In [R-3m] / r2SCAN meta-GGA / formation energy 0.00 eV per atom